1. the reaction CoH(PF3)3* → Co(PF3)3* + H* on Si-terminated CoSi2(111): rev-vdW-DF2 r(Co···H) of the scissile bond in the transition structure 2.31 Å, transition-state imaginary-mode wavenumber with immobile slab atoms, sign dropped 54 cm-1, net adsorbate charge at the transition state from Bader analysis -0.63 e, zero-point vibrational energy correction to the forward reaction barrier -0.02 eV